formula, space group, functional, min. optical phonon freq. at Γ (imag. as negative) [cm-1]
MoWN, P4/nmm, SevenNet-0 (machine-learned potential), 72.14